harmonic transition-state theory on optB88-vdW//rev-vdW-DF2 gives the reaction Cu(iPr-amd)* → Cu* + iPr-amd* on Al-terminated θ-CuAl2(001) precovered with 5.5 C2H5 per nm² (1.83 nm² cell, iPr-amd: N,N'-diisopropylacetamidinate) (remark: the same calculation in rev-vdW-DF2 missed its lab check on clean surfaces' barriers; the surface itself rearranges; the layer rearranges into a higher form than its reference, and a lower one may exist; an adsorbed state may be short-lived; may be too fast, as any rise to the separated fragments isn't counted) a log10(kf/s⁻¹) at 200 °C of 1.6, a log10(kf/s⁻¹) at 300 °C of 3.6 and a log10(kf/s⁻¹) at 400 °C of 5.0.

DD-PBE0 on HSE06 geometries predicts that the Al(Si)-Al(Si) associate in β-trisilicon tetranitride (P63/m) (net charge -1, electron spin 1/2, roughly Cs local symmetry) has a net spin magnetization summed over all Al sites of 0.00 electrons, a net spin magnetization summed over all N sites of 0.99 electrons and a net spin magnetization summed over all Si sites of 0.01 electrons.

HSE06 on r2SCAN geometries gives an O atom (bonded to 3 Ga; 3.33 Å from the defect) at an O vacancy (charge 0; the missing O was bonded to 3 Ga; nearest metals Ga at 1.6 Å, Ga at 2.0 Å, Ga at 2.1 Å, In at 3.3 Å and Ga at 3.4 Å) in indium gallium oxide (amorphous, 1 In per 2 Ga) (remark: such values missed their lab check; a learned potential made the glass; includes a lasting rearrangement of the glass) a ¹⁷O NMR quadrupolar coupling parameter C_Q of 6.44 MHz.

DFT-r2SCAN predicts that Ag at the Σ3(112)[1-10] symmetric tilt GB in fcc Ir (substitutional (Ir replaced), solute loading 1.38 atoms per nm²) has a nearest-neighbour Ag–Ir spacing (minimum) of 2.70 angstrom, a Bader charge of the Ag solute of 0.21 e and an expansion normal to the boundary relative to the clean boundary of 0.02 angstrom.

transition-state theory on RPBE//r2SCAN+rVV10 predicts that the reaction PH2* → PH* + H* (decomposition of an adsorbed fragment; the group's H moves to a surface Si atom that is bonded to its site) at the two atoms of one dimer (Si-PH2 and bare Si) on otherwise H-covered 2×1 surface of 3C-SiC(001) (A = 1.52 nm² per surface cell) (remark: r2SCAN+rVV10 missed its lab check on barriers; the reference surface relaxed to a lower form) has a log10 k (k in s⁻¹) at 1100 °C of 9.7, a log10 k (k in s⁻¹) at 1350 °C of 10.2 and a log10 k (k in s⁻¹) at 1600 °C of 10.6.

B3LYP-D4/C-PCM predicts that HCl-mediated aqueous cleavage of the Hf-O bond, doped/mixed HfO2 cluster model Hf(OH)3-OAl(OH)2(H2O) (3 additional explicit water molecules, 1 M preassociated etchant, direct pathway without adduct formation) (remark: this method missed its lab check; the metal has fewer neighbors than in many solids, so may react far more easily than its film; the metal may hold too few waters; ωB97M-V's barriers on metals are below measured ones; forms with a further bridge, which can be much lower, were left out) has a Gibbs free energy rise ΔG (25 °C, between the two barrier-defining points of ωB97M-V) of 77.4 kJ/mol.

RPBE//rev-vdW-DF2 gives Rh(acac)(cod) adsorbed on Rh(111) precovered with 5.7 CO per nm² (1.57 nm² cell, acac: acetylacetonate, cod: 1,5-cyclooctadiene) (remark: the same calculation in rev-vdW-DF2 missed its lab check on clean surfaces) an adsorption energy, with more negative values meaning stronger binding of 1.23 eV and a change in E_ads with respect to the pristine surface (positive = less strongly bound) of 0.72 eV.

DFT-r2SCAN predicts that a Zn atom (bonded to 4 O; 2.99 Å from the defect) at an O vacancy (charge 0; the missing O was bonded to 2 In and 2 Zn; nearest metals In at 1.4 Å, Zn at 1.7 Å, In at 2.6 Å, Zn at 2.7 Å and Zn at 3.0 Å) in amorphous In-Zn oxide (In:Zn = 1:1) (remark: such values missed their lab check; a learned potential made the glass; it may ionize in a larger cell) has a ⁶⁷Zn NMR quadrupolar coupling parameter C_Q of 19.0 MHz and an electric field gradient asymmetry parameter of 0.39.

DFT-r2SCAN predicts that an O atom (bonded to 3 In and 1 Ga at 1.96 to 2.24 Å) in indium gallium oxide (amorphous, 3 In per 1 Ga) (melt-quench model no. 8, without defects) (remark: such values missed their lab check; a learned potential made the glass) has a ¹⁷O NMR quadrupolar coupling parameter C_Q of -3.08 MHz and an electric field gradient asymmetry parameter of 0.14.

DFT-r2SCAN predicts that the (110) surface of Pb (Fm-3m) (15.9 Å slab, relaxed in the 1×1 cell, cut between atomic planes 1.77 Å apart) has a vacuum work function of 3.77 eV. In experiments on Pb (Fm-3m), the work function is 4 eV (value at 0 K).

DFT-r2SCAN predicts that an H atom (neighbours Zn at 1.72 Å (which has 4 O), Zn at 1.87 Å (3 O); nearest O at 2.65 and 2.66 Å) at an O vacancy with one H 2.9 Å away (charge -1; as H on metal; the missing O was bonded to 4 Zn; the metals nearest to the vacant site are Zn at 1.5 Å, Zn at 1.6 Å, Zn at 1.8 Å, Zn at 2.3 Å and Zn at 3.2 Å) in indium zinc oxide (amorphous, 1 In per 2 Zn) (remark: such values missed their lab check, which had only other elements; a learned potential made the glass; it may ionize in a larger cell; metals trap two of the electrons, and in HSE06 such forms are almost never as stable as charge +1) has a ²H NMR quadrupolar coupling parameter C_Q of 0.043 MHz and an electric field gradient asymmetry parameter of 0.35.

rev-vdW-DF2 predicts that Si3H8* → SiH3SiHSiH3* + H* on Si-terminated HfSi(210) (b < c < a) (remark: this method missed its lab check; the barrier may be too low, as DFT didn't follow the whole path) has a TS energy vs. gas-phase reactant of -1.84 eV.

HSE06 on r2SCAN geometries predicts that an O atom (bonded to 1 In, 1 Ga and 1 Zn at 1.85 to 2.13 Å) in amorphous InGaZnO_x (In/Ga/Zn molar ratio 1/3/6) (melt-quench model no. 7, without defects) (remark: such values missed their lab check; a learned potential made the glass) has a ¹⁷O NMR quadrupolar coupling parameter C_Q of 3.53 MHz.

ωB97X-D3(BJ) predicts that the gas-phase insertion BBr3 + SiF2 → BBr2SiBrF2 has a charge on the boron centre in the product by Hirshfeld partitioning of 0.02 e and a charge on the silicon centre in the product by Hirshfeld partitioning of 0.40 e.

RPBE//r2SCAN+rVV10 gives the reaction O-H* + TiCp(OMe)3 → O-Ti(C5H5)(OMe)2* + MeOH (first ligand exchange) on hydroxylated anatase TiO2(001) surface with a terminal OH density of 4.7 nm⁻² (A = 1.28 nm² per surface cell) (remark: not checked against measurements) an E_ads before reaction (negative = bound) of 1.55 eV, an energy of reaction between isolated reactants and isolated products of 0.19 eV, a reaction energy at the most stable site found, from separated reactants to separated products of 0.46 eV, an E(adsorbed products) − E(separated reactants), before desorption of 0.53 eV and a desorption energy of the gaseous product of -0.34 eV.

DFT-r2SCAN gives Ta-doped In2O3 (Ia-3, 4.8×10²⁰ cm⁻³, 1.56% of In sites substituted) (neutral dopants periodically arranged on sites of symmetry 2 with 6-fold oxygen coordination, undoped lattice constants from r2SCAN, SOC omitted) (remark: the same calculation in HSE06 missed its lab check; another form is close in energy, and other methods may prefer it) a Fermi level relative to the valence band maximum of 2.856 eV, an upward shift of the absorption onset energy of 1.223 eV, an optical effective mass of the conduction electrons of 0.395 m_e and a bare plasma frequency ωp of 1.83 eV.